Simulation summary

crystal & space group & case & method & remark & CBM effective mass [m₀] & experimental value \\
\hline
GaAlN2 & Cm & -2.4% biaxial (001) strain at constant perpendicular cell length & GGA-PBEsol & - & 0.26 & - \\
SrHOF & P63mc & - & HSE & - & 0.50 & - \\
N & Immm & under 1.5 GPa pressure & MS0 & - & 1.80 & - \\
Li2ZnGeS4 & Ama2 & - & GGA-PBEsol & - & 0.29 & - \\
pyrochlore Bi2Sn2O7 & Fd-3m & +2% biaxial strain in the (110) plane & GGA-PBEsol & - & 0.38 & - \\
anatase TiO2 & I41/amd & +1.5% shear strain between [001] and [110] & GGA-PBEsol & - & 0.56 & unstrained TiO2 (anatase, I41/amd): electron mass = 1 m_e (approximate) \\
BeZn3Te3S & R3m & - & HISS+SOC & - & 0.26 & - \\
LaTaO4 & Pbca & (001)-plane biaxial strain: +2.4% & DFT-LDA & - & 0.73 & - \\
Mg2HgSe2Te & Cm & - & optB88-vdW & - & 0.14 & - \\
C14H24Si2 & C2/m & - & AK13 & doubtful & 5.68 & - \\
NiAs-type BaO & P63/mmc & - & r²SCAN & - & 0.56 & BaO (phase not stated): electron mass = 0.59 m_e (600 K, Hall mobility) \\
PbCd2STe2 & Imm2 & - & mBEEF & - & 0.43 & - \\